- gas-phase dissociative electron attachment e⁻ + SnH3Ph → SnH3⁻ + Ph: B2GP-PLYP-D3(BJ)//ωB97X-D3(BJ) (remark: not checked against measurements) minimum energy thermochemically required for the reaction at 0 K 1.57 eV
- the gas-phase dissociative electron attachment e⁻ + MnOF2 → MnF2⁻ + O: CCSD(T)//ωB97X-D3(BJ) (remark: not checked against measurements; some of this molecule's thresholds have a large triples correction; spin-contaminated) minimum energy thermochemically required for the reaction at 0 K 1.63 eV
- gas-phase ion-pair formation e⁻ + IrH(chd) → IrH⁻ + chd⁺ + e⁻, chd: 1,3-cyclohexadiene: PBE0-D3(BJ)//ωB97X-D3(BJ) (remark: not checked against measurements) minimum energy thermochemically required for the reaction at 0 K 9.71 eV
- the gas-phase dissociative ionization e⁻ + SnCl2(CO) → SnCl2⁺ + CO + 2 e⁻: B2GP-PLYP-D3(BJ)//ωB97X-D3(BJ) (remark: not checked against measurements) minimum energy thermochemically required for the reaction at 0 K 10.17 eV